First-principles data

monoclinic Mg2Hg2Se3Te [Pm] by PBE (remark: doubtful: it includes the strain energy of another functional's geometry) -> E_f -0.7 eV atom⁻¹